When a (201)-oriented surface of orthorhombic Cu3Ge is calculated with r2SCAN meta-GGA, the surface energy γ is 1.1 J m⁻².

When a (110)-oriented surface of PdIn (space group P213) is calculated with DFT (PBEsol), the surface energy γ is 1.2 J m⁻².

When a (01-12)-oriented surface of KLiMg2Sb2 (space group P-3m1) is calculated with r2SCAN meta-GGA, the surface energy γ is 0.4 J m⁻².

We ran r2SCAN meta-GGA on a (010)-oriented surface of YFe4Si2 (space group Pnnm) and found that its surface energy γ is 2.0 J m⁻².

We ran r2SCAN meta-GGA on a (101)-oriented surface of NaCo9Si4 (space group I4/mcm) and found that its surface energy γ is 2.0 J m⁻².

We ran r2SCAN meta-GGA on the (110) surface of Ti2VGa (space group P4/mmm) and found that its surface energy γ is 2.1 J m⁻².

We ran r2SCAN meta-GGA on a (0001)-oriented surface of Cu3Co3Se8 (space group R-3m) (nonmagnetic calculation) and found that its surface energy γ is 0.5 J m⁻².

When a (010)-oriented surface of Lu2NiIn2Sn4 (space group Cmmm) (nonmagnetic calculation) is calculated with r2SCAN meta-GGA, the surface energy γ is 0.8 J m⁻².

When a (10-14)-oriented surface of CaScO2 (space group R-3m) is calculated with r2SCAN meta-GGA, the surface energy γ is 0.8 J m⁻².

When the (01-12) surface of Cr2Mn3H5 (space group P-3m1) is calculated with r2SCAN meta-GGA, the surface energy γ is 1.2 J m⁻².

When a (331)-oriented surface of Mn3TaN4 (space group P-43m) is calculated with r2SCAN meta-GGA, the surface energy γ is 1.8 J m⁻².

When a (103)-oriented surface of YFe2Ge2 (space group I4/mmm) is calculated with DFT (PBEsol), the surface energy γ is 1.5 J m⁻².

When a (113)-oriented surface of FePd6Au (space group P4/mmm) is calculated with r2SCAN meta-GGA, the surface energy γ is 1.6 J m⁻².

When a (310)-oriented surface of PbCrO4 (space group I41/amd) (nonmagnetic calculation) is calculated with r2SCAN+rVV10, the surface energy γ is 0.4 J m⁻².

When the (110) surface of VO (space group Cmcm) is calculated with r2SCAN meta-GGA, the surface energy γ is 1.7 J m⁻².

We ran r2SCAN meta-GGA on a (221)-oriented surface of LuRu (space group Pm-3m) and found that its surface energy γ is 2.0 J m⁻².